Computed values

| formula | space group | system | theory | remark | ionization potential (IP) [eV] |
|---|---|---|---|---|---|
| CdHgTe$_{3}$Zn | #8 | (010) slab, 4.6 Å thin film | DFT-PBE | - | 5.3 |
| InSb3Te6 | - | sheet | DFT-PBEsol | doubtful | 4.9 |